When the reaction MoO2Cl2 → MoO2Cl* + Cl* at a full inhibitor layer of butanethiol (bound by BuSH + OH* → C4H9S* + H2O; 3.8 per nm²) on hydroxylated monoclinic HfO2(-111), with 2.3 terminal OH and 2.3 bridging OH per nm² (1.31 nm² cell) is calculated with rev-vdW-DF2//r2SCAN+rVV10 (remark: not checked against measurements; the top may be a constrained point on the way into the layer; the top of the way in, as none of the reaction's own was located), the transition-state level, with the zero of energy at the separated reactants is -0.26 eV.
We ran transition-state theory on optB88-vdW//r2SCAN+rVV10 on ZrCl4 adsorbed on a full inhibitor layer of aniline (bound by aniline → C6H6N* + ½ H2; 2.7 per nm²) on bare W(110) surface (1.48 nm² cell, gas at 10 Pa) (remark: not checked against measurements; with estimated vibrations) and found that its base-10 logarithm of the equilibrium fractional coverage of the intact adsorbate at 250 °C, without reactions is -6.8.
We ran transition-state theory on optB88-vdW//r2SCAN+rVV10 on H2 adsorbed on a full inhibitor layer of diethyl sulfide (bound by Et2S → C2H5S* + C2H5*; 2.5 per nm²) on bare Ru(0001) surface (1.57 nm² cell, gas at 10 Pa) (remark: r2SCAN+rVV10 missed its lab check on layers' densities and losses; a bond of the adsorbed molecule is much longer than in the gas; the reference surface relaxed to a lower form) and found that its base-10 logarithm of the equilibrium fractional coverage of the intact adsorbate at 250 °C, without reactions is -7.1.
We ran transition-state theory on HSE06-D3(BJ)//r2SCAN+rVV10 on the reaction OH* + Si(OH)(OtBu)3 → C12H27O4Si* + H2O (Si(OH)(OtBu)3 = tris(tert-butoxy)(hydroxy)silane) at a full inhibitor layer of (dimethylamino)trimethylsilane (bound by SiMe3(NMe2) + H* → SiC3H9* + C2H7N; 2.8 per nm²), less one molecule per cell, on amorphous SiO2 with 4.1 OH/nm² (1.45 nm² cell, gas at 10 Pa) (remark: not checked against measurements; one patch of a glass that a learned potential made; the slab has a lower form; with estimated vibrations) and found that its Arrhenius activation energy of the reaction from the adsorbed state at 250 °C is 1.56 eV, its log10[k(250 °C)/s⁻¹] for the adsorbed precursor state reacting is -2.6, its log10(k_rev/s⁻¹) at 250 °C is 7.7, its Arrhenius activation energy of the gaseous product's desorption step, 250 °C is 0.13 eV, its 250 °C desorption rate constant of the gaseous product, as log10(k/s⁻¹) is 10.8 and its log10 of the reactive sticking coefficient at 250 °C is -13.7.